Relaxed structures from a DFT study of interstitial H near the interface of pseudomorphic Ge on Si(001)

They can include metastable forms and reference structures, such as a clean host or a free molecule. Learned potentials proposed many of the starting structures, and made any amorphous part.

A periodic cell (Ge240HSi240, charge -1), relaxed in HSE06:
481
Lattice="12.174 12.174 0 -12.174 12.174 0 0 0 33.8162" pbc="T T T"
Ge -0.611 1.826 0.701
Ge 3.042 3.042 0.702
Ge -1.831 5.48 0.696
Ge 1.827 6.695 0.694
Ge -6.698 7.913 0.702
Ge 5.477 7.913 0.699
Ge -3.045 9.132 0.703
Ge 9.131 9.135 0.697
Ge 0.606 10.349 0.703
Ge -7.914 11.565 0.702
Ge 4.259 11.566 0.702
Ge -4.263 12.783 0.704
Ge 7.911 12.783 0.702
Ge -0.61 14.001 0.701
Ge 3.041 15.214 0.698
Ge -5.48 16.434 0.703
Ge 6.694 16.433 0.699
Ge -1.828 17.651 0.703
Ge 1.824 18.869 0.701
Ge 0.607 22.522 0.699
Ge -1.225 3.654 2.161
Ge 2.43 4.871 2.163
Ge 6.084 6.088 2.165
Ge -2.437 7.303 2.165
Ge 1.222 8.519 2.159
Ge -7.305 9.74 2.168
Ge 4.869 9.739 2.166
Ge -3.654 10.957 2.17
Ge 8.521 10.957 2.167
Ge -0.004 12.176 2.169
Ge 12.172 12.173 2.166
Ge -8.522 13.391 2.168
Ge 3.649 13.391 2.168
Ge -4.872 14.609 2.17
Ge 7.302 14.609 2.167
Ge -1.221 15.824 2.169
Ge 2.429 17.038 2.163
Ge 6.085 18.258 2.164
Ge -2.433 19.485 2.16
Ge 1.216 20.697 2.165
Ge 0.599 4.265 3.619
Ge 4.256 5.479 3.624
Ge -4.264 6.693 3.624
Ge -0.601 7.908 3.616
Ge -9.133 9.131 3.626
Ge 3.043 9.131 3.627
Ge -5.48 10.348 3.631
Ge 6.694 10.348 3.628
Ge -1.83 11.57 3.632
Ge 10.347 11.565 3.628
Ge -10.35 12.78 3.626
Ge 1.822 12.785 3.63
Ge -6.698 13.999 3.631
Ge 5.476 14 3.628
Ge -3.045 15.214 3.632
Ge 9.129 15.217 3.628
Ge 0.606 16.434 3.63
Ge 4.256 17.644 3.619
Ge -4.26 18.88 3.616
Ge -0.609 20.088 3.626
Ge 1.208 2.439 5.076
Ge -3.654 4.869 5.09
Ge -0.004 6.087 5.09
Ge 3.649 7.305 5.09
Ge -4.865 8.518 5.086
Ge 7.3 8.522 5.09
Ge -1.206 9.732 5.072
Ge -9.74 10.956 5.092
Ge 2.435 10.957 5.088
Ge -6.082 12.176 5.095
Ge 6.087 12.175 5.089
Ge -2.451 13.387 5.103
Ge 9.741 13.391 5.091
Ge 1.209 14.608 5.095
Ge -7.304 15.832 5.086
Ge 4.866 15.825 5.091
Ge -3.648 17.059 5.073
Ge 0.001 18.264 5.09
Ge 3.648 19.468 5.076
Ge -1.219 21.912 5.09
Ge 3.03 3.051 6.533
Ge -6.702 7.899 6.533
Ge -3.027 9.133 6.529
Ge 0.608 10.351 6.548
Ge -5.466 16.445 6.529
Ge -1.826 17.653 6.548
Ge -0.605 1.822 6.553
Ge -1.828 5.476 6.556
Ge 1.823 6.697 6.553
Ge 5.474 7.914 6.555
Ge 9.127 9.128 6.553
Ge -7.914 11.565 6.552
Ge 4.26 11.569 6.552
Ge -4.272 12.78 6.58
Ge 7.914 12.781 6.552
Ge -0.618 13.999 6.558
Ge 3.038 15.219 6.553
Ge 6.694 16.434 6.553
Ge 1.827 18.874 6.553
Ge 0.606 22.519 6.554
Ge -1.215 3.648 8.014
Ge 2.433 4.869 8.013
Ge -6.088 6.088 8.014
Ge 6.084 6.082 8.008
Ge -2.439 7.309 8.008
Ge 1.211 8.524 8.013
Ge -7.342 9.707 7.993
Ge 4.864 9.742 8.014
Ge -3.653 10.928 8.014
Ge 8.518 10.954 8.015
Ge -0.007 12.169 8.018
Ge -8.571 13.395 7.993
Ge 3.649 13.394 8.016
Ge -4.888 14.633 8.013
Ge 7.305 14.607 8.014
Ge -1.227 15.829 8.019
Ge 2.433 17.046 8.017
Ge -2.441 19.474 8.015
Ge 1.212 20.696 8.021
Ge -0.003 24.342 8.02
Ge -5.493 10.249 9.422
Ge -6.766 14.072 9.422
Ge 0.61 4.256 9.479
Ge 4.257 5.485 9.479
Ge -4.258 6.69 9.479
Ge -0.614 7.913 9.477
Ge 3.035 9.139 9.477
Ge 6.691 10.347 9.477
Ge -1.835 11.565 9.48
Ge 10.344 11.557 9.478
Ge -10.354 12.757 9.492
Ge 1.821 12.79 9.478
Ge 5.478 14.002 9.477
Ge -3.052 15.214 9.48
Ge 9.134 15.209 9.476
Ge 0.606 16.435 9.478
Ge 4.26 17.658 9.478
Ge -4.268 18.866 9.477
Ge -0.616 20.084 9.478
Ge 3.024 21.32 9.492
H -4.356 12.752 9.683
Ge -5.691 12.307 10.626
Ge 1.222 2.429 10.938
Ge -3.641 4.864 10.936
Ge 0.004 6.087 10.936
Ge 3.653 7.315 10.936
Ge 7.31 8.523 10.938
Ge -1.218 9.741 10.939
Ge 2.427 10.963 10.94
Ge 6.085 12.175 10.939
Ge -2.424 13.396 10.945
Ge 9.741 13.385 10.94
Ge 1.233 14.619 10.945
Ge 4.882 15.834 10.938
Ge -3.652 17.042 10.94
Ge -0.004 18.26 10.942
Ge 3.652 19.485 10.939
Ge -1.194 21.917 10.944
Ge -4.892 8.495 10.956
Ge -9.65 10.986 10.984
Ge -7.339 15.835 10.956
Ge -7.678 11.644 12.272
Ge -0.606 1.823 12.401
Ge -1.821 5.481 12.402
Ge 1.83 6.694 12.401
Ge -6.718 7.926 12.43
Ge 5.483 7.912 12.401
Ge -3.054 9.141 12.397
Ge 0.604 10.349 12.407
Ge 4.257 11.566 12.401
Ge 7.912 12.783 12.401
Ge -0.592 14.007 12.399
Ge -9.141 15.194 12.43
Ge 3.059 15.226 12.402
Ge -5.482 16.42 12.396
Ge 6.705 16.444 12.401
Ge -1.829 17.65 12.406
Ge 1.825 18.874 12.4
Ge -3.031 21.307 12.398
Ge 0.651 22.535 12.388
Ge -4.213 12.799 12.468
Ge -7.332 9.805 13.829
Ge -8.504 13.323 13.829
Ge -1.215 3.651 13.861
Ge 2.43 4.864 13.866
Ge -6.093 6.091 13.867
Ge -2.441 7.312 13.856
Ge 1.217 8.52 13.863
Ge 4.87 9.739 13.862
Ge -3.658 10.946 13.895
Ge 8.525 10.956 13.861
Ge -12.162 12.17 13.861
Ge 0.002 12.181 13.865
Ge 3.652 13.394 13.863
Ge -4.881 14.615 13.895
Ge 7.305 14.612 13.861
Ge -1.212 15.824 13.866
Ge 2.435 17.048 13.863
Ge -6.088 18.251 13.856
Ge -2.433 19.48 13.864
Ge 1.224 20.705 13.862
Ge -3.042 3.044 15.322
Ge 0.606 4.261 15.328
Ge 4.26 5.475 15.322
Ge -4.263 6.699 15.323
Ge -0.613 7.914 15.321
Ge -9.117 9.137 15.315
Ge 3.043 9.13 15.323
Ge -5.504 10.333 15.323
Ge 6.697 10.348 15.321
Ge -1.82 11.562 15.33
Ge 10.354 11.566 15.318
Ge -10.333 12.786 15.315
Ge 1.827 12.782 15.326
Ge -6.725 13.996 15.323
Ge 5.479 14.001 15.323
Ge -3.041 15.226 15.33
Ge 0.609 16.439 15.325
Ge 4.259 17.652 15.329
Ge -4.263 18.868 15.319
Ge -0.604 20.091 15.319
Ge 1.22 2.43 16.786
Ge -3.653 4.871 16.786
Ge -0.004 6.089 16.788
Ge 3.653 7.303 16.787
Ge -4.874 8.522 16.791
Ge 7.303 8.52 16.786
Ge -1.211 9.738 16.794
Ge -9.741 10.956 16.784
Ge 2.438 10.956 16.79
Ge -6.088 12.174 16.783
Ge 6.089 12.175 16.787
Ge -2.436 13.392 16.788
Ge 9.743 13.391 16.785
Ge 1.217 14.61 16.788
Ge -7.309 15.824 16.791
Ge 4.868 15.825 16.79
Ge -3.648 17.05 16.794
Ge 0.004 18.267 16.789
Ge 3.652 19.485 16.787
Ge -1.216 21.914 16.787
Si -0.607 1.828 18.192
Si 3.04 3.046 18.196
Si -1.829 5.479 18.194
Si 1.825 6.696 18.192
Si -6.697 7.91 18.196
Si 5.478 7.913 18.192
Si -3.044 9.131 18.192
Si 9.131 9.131 18.19
Si 0.613 10.347 18.197
Si -7.914 11.566 18.19
Si 4.264 11.565 18.194
Si -4.264 12.782 18.191
Si 7.916 12.783 18.191
Si -0.61 14.001 18.192
Si 3.042 15.217 18.195
Si -5.479 16.435 18.191
Si 6.696 16.435 18.192
Si -1.822 17.658 18.196
Si 1.829 18.872 18.195
Si 0.611 22.524 18.192
Si 0 0.001 19.545
Si -1.219 3.652 19.545
Si 2.432 4.871 19.546
Si 6.087 6.086 19.545
Si -2.436 7.306 19.546
Si 1.22 8.521 19.548
Si -7.305 9.74 19.544
Si 4.871 9.739 19.546
Si -3.653 10.958 19.544
Si 8.522 10.956 19.544
Si 0 12.175 19.546
Si -8.523 13.391 19.544
Si 3.652 13.391 19.546
Si -4.87 14.609 19.544
Si 7.305 14.609 19.544
Si -1.217 15.828 19.545
Si 2.434 17.044 19.546
Si 6.086 18.259 19.547
Si -2.434 19.482 19.547
Si 1.218 20.698 19.546
Si -3.044 3.044 20.904
Si 0.606 4.262 20.904
Si 4.26 5.479 20.903
Si -4.262 6.696 20.904
Si -0.609 7.913 20.903
Si -9.13 9.132 20.904
Si 3.045 9.13 20.905
Si -5.479 10.348 20.902
Si 6.697 10.348 20.903
Si -1.827 11.566 20.902
Si 10.348 11.566 20.903
Si -10.348 12.783 20.903
Si 1.826 12.782 20.904
Si -6.697 14.001 20.902
Si 5.479 14 20.903
Si -3.044 15.218 20.902
Si 0.608 16.435 20.904
Si 4.26 17.651 20.905
Si -4.261 18.87 20.903
Si -0.608 20.09 20.905
Si 1.217 2.435 22.26
Si -3.653 4.87 22.261
Si -0.001 6.088 22.261
Si 3.653 7.304 22.261
Si -4.871 8.523 22.26
Si 7.305 8.522 22.261
Si -1.218 9.74 22.26
Si -9.74 10.958 22.261
Si 2.435 10.956 22.261
Si -6.087 12.175 22.259
Si 6.087 12.174 22.26
Si -2.435 13.392 22.259
Si 9.738 13.392 22.26
Si 1.217 14.609 22.261
Si -7.305 15.826 22.259
Si 4.869 15.826 22.261
Si -3.652 17.044 22.26
Si -0.001 18.262 22.261
Si 3.651 19.479 22.26
Si -1.217 21.915 22.261
Si -0.609 1.827 23.617
Si 3.043 3.044 23.617
Si -1.827 5.479 23.618
Si 1.826 6.696 23.617
Si -6.697 7.914 23.617
Si 5.479 7.913 23.618
Si -3.044 9.131 23.617
Si 9.13 9.131 23.618
Si 0.608 10.348 23.617
Si -7.913 11.566 23.617
Si 4.261 11.565 23.617
Si -4.262 12.783 23.616
Si 7.913 12.783 23.617
Si -0.609 14 23.617
Si 3.043 15.217 23.618
Si -5.479 16.435 23.616
Si 6.695 16.435 23.618
Si -1.827 17.653 23.617
Si 1.826 18.87 23.617
Si 0.609 22.523 23.618
Si -0.001 0.001 24.974
Si -1.218 3.652 24.974
Si 2.434 4.87 24.974
Si -6.088 6.088 24.974
Si 6.087 6.087 24.974
Si -2.436 7.305 24.974
Si 1.217 8.522 24.974
Si -7.305 9.74 24.974
Si 4.869 9.739 24.974
Si -3.653 10.957 24.973
Si 8.521 10.957 24.974
Si -0.001 12.174 24.974
Si -8.522 13.392 24.974
Si 3.651 13.391 24.974
Si -4.87 14.609 24.973
Si 7.304 14.609 24.974
Si -1.218 15.826 24.974
Si 2.434 17.044 24.974
Si -2.435 19.479 24.974
Si 1.217 20.696 24.974
Si -3.044 3.044 26.331
Si 0.608 4.261 26.331
Si 4.26 5.479 26.331
Si -4.262 6.696 26.331
Si -0.61 7.913 26.331
Si -9.131 9.131 26.331
Si 3.043 9.131 26.331
Si -5.479 10.348 26.331
Si 6.695 10.348 26.331
Si -1.827 11.565 26.331
Si 10.347 11.566 26.331
Si -10.348 12.783 26.331
Si 1.825 12.783 26.331
Si -6.696 14 26.331
Si 5.477 14 26.331
Si -3.044 15.217 26.331
Si 0.608 16.435 26.331
Si 4.26 17.653 26.331
Si -4.261 18.87 26.331
Si -0.609 20.087 26.331
Si 1.217 2.436 27.687
Si -3.653 4.87 27.688
Si -0.001 6.087 27.688
Si 3.651 7.304 27.688
Si -4.871 8.522 27.688
Si 7.303 8.522 27.688
Si -1.219 9.739 27.688
Si -9.74 10.957 27.688
Si 2.433 10.956 27.688
Si -6.088 12.174 27.688
Si 6.086 12.174 27.687
Si -2.436 13.391 27.688
Si 9.738 13.392 27.688
Si 1.216 14.609 27.688
Si -7.305 15.826 27.688
Si 4.868 15.826 27.688
Si -3.653 17.043 27.688
Si -0.001 18.261 27.688
Si 3.651 19.479 27.688
Si -1.218 21.913 27.688
Si -0.609 1.827 29.044
Si 3.043 3.044 29.045
Si -1.827 5.479 29.045
Si 1.825 6.696 29.045
Si -6.697 7.914 29.045
Si 5.477 7.913 29.045
Si -3.045 9.131 29.045
Si 9.129 9.131 29.045
Si 0.607 10.348 29.044
Si -7.914 11.566 29.045
Si 4.26 11.565 29.044
Si -4.262 12.783 29.045
Si 7.912 12.783 29.044
Si -0.61 14 29.045
Si 3.042 15.218 29.045
Si -5.478 16.435 29.044
Si 6.694 16.435 29.045
Si -1.827 17.652 29.045
Si 1.825 18.87 29.045
Si 0.608 22.522 29.045
Si -0.001 0.001 30.401
Si -1.219 3.652 30.401
Si 2.434 4.87 30.402
Si -6.089 6.088 30.401
Si 6.087 6.087 30.401
Si -2.437 7.305 30.402
Si 1.216 8.522 30.401
Si -7.306 9.739 30.403
Si 4.868 9.74 30.401
Si -3.654 10.957 30.402
Si 8.52 10.957 30.401
Si -0.002 12.173 30.402
Si -8.523 13.392 30.402
Si 3.651 13.391 30.401
Si -4.871 14.609 30.402
Si 7.303 14.608 30.401
Si -1.219 15.826 30.402
Si 2.433 17.044 30.402
Si -2.436 19.478 30.402
Si 1.216 20.696 30.402
Si -3.045 3.043 31.759
Si 0.608 4.261 31.759
Si 4.261 5.477 31.758
Si -4.264 6.697 31.759
Si -0.611 7.914 31.759
Si -9.132 9.13 31.76
Si 3.042 9.131 31.759
Si -5.48 10.348 31.761
Si 6.694 10.349 31.759
Si -1.828 11.566 31.761
Si 10.347 11.567 31.758
Si -10.349 12.783 31.76
Si 1.824 12.782 31.758
Si -6.697 14 31.761
Si 5.477 13.999 31.759
Si -3.045 15.217 31.761
Si 0.607 16.435 31.759
Si 4.259 17.652 31.76
Si -4.261 18.87 31.76
Si -0.61 20.087 31.76
Si 1.216 2.435 33.113
Si -3.656 4.87 33.109
Si -0.002 6.087 33.11
Si 3.653 7.304 33.108
Si -4.871 8.522 33.113
Si 7.304 8.523 33.111
Si -1.219 9.739 33.113
Si -9.74 10.957 33.112
Si 2.432 10.957 33.113
Si -6.088 12.174 33.113
Si 6.085 12.174 33.113
Si -2.437 13.391 33.114
Si 9.737 13.392 33.112
Si 1.215 14.607 33.11
Si -7.306 15.826 33.114
Si 4.867 15.825 33.111
Si -3.654 17.044 33.113
Si -0.002 18.26 33.113
Si 3.651 19.478 33.113
Si -1.218 21.916 33.109
